DFT results

Ag3VSeS3 (R3m) by r2SCAN+rVV10 -> electron DOS effective mass 13 m₀, CB effective density of states at 300 K 1.1e+21 cm^-3, ΔE to next CB 0.00 eV, hole eff. mass 0.83 m₀, valence band DOS mass 1.6 m₀, VB effective density of states at 300 K 5e+19 cm^-3
Ca2RuGaN (P4/mmm) by r2SCAN -> enthalpy of formation -0.57 eV/atom